crystal	case	functional	remark	stable charge state with the Fermi level at the VBM of orthorhombic Hf0.5Zr0.5O2 [e]	thermodynamically stable charge state at E_F = E_CBM of orthorhombic Hf0.5Zr0.5O2 [e]
O vacancy with added H and F near the interface of orthorhombic Hf0.5Zr0.5O2(100) on amorphous SiO2	located 0.7 Å inside the orthorhombic Hf0.5Zr0.5O2 layer from interface 1	r2SCAN	one site in one model; shallow levels aren't counted; its depth differs with its charge	2	-2